PET-OMat-S (machine-learned potential) gives Re substituting for Mo (site 6 of 7) in Nb3Mo13 (space group Amm2) (1 in 26) a substitution energy of -0.09 eV.
HISS gives the neutral lithium interstitial in CrPSe4 (space group P-1, triclinic) (periodic cell with 36 atoms) (remark: doubtful) a theoretical largest energy gap near the Fermi level of 0.906 eV.
PBEsol predicts that the (100) WRu3 surface (space group I4/mmm, tetragonal) (5.7 Å slab) (remark: doubtful) has a N(E) within ~0.2 eV of EF of 1.263 states/eV per atom.
r²SCAN gives Be6Mn8Si6O24SeS (space group P23, cubic) (remark: not the ground state; doubtful: two programs disagree under PBEsol) an average electron effective mass of 0.41 m0.
r²SCAN+rVV10 gives Fe substituting for Ni in PtPd4Ni4 (space group I4/mmm) (1 in 12) a substitution energy of -0.76 eV.
PBEsol predicts that phosphorus at the nitrogen position (site 2 of 4) in Zr7C3N4 (space group Cm, monoclinic) (on 1 of 12 sublattice sites) has a N(E) within ~0.4 eV of EF of 0.255 states/eV per atom.
r²SCAN+D3(BJ) gives chlorine at the tellurium position (next to 3 Sn) in HfSnSe2Te2 (space group P3m1, trigonal) (on 1 of 8 sublattice sites) a cell parameter a of 3.900 Å, a c lattice constant of 13.02 Å, a mean distance between the dopant and its 3 nearest neighbours of 2.816 Å and a relative variation of the volume per atom of -0.684 %.
PBEsol predicts that tungsten at the molybdenum position (14-fold site) in Mo5Cr4 (space group I4/mmm, tetragonal) (20% W substitution) has a N(E) within ~0.4 eV of EF of 0.773 states/eV per atom.